Computed values

When interstitial vanadium (V, which isn't a vacancy) in diamond cubic Si (Fd-3m) (charge +1, spin 2, about D2d symmetry, nucleus: Si with 4 Si at 2.35 to 2.36 Å, 6.1 Å from the atom with the most spin, mean of 8 alike) is calculated with r2SCAN on HSE06 geometries (remark: the ground state is unsure), the Voronoi spin population of the atom is 0.009 electrons.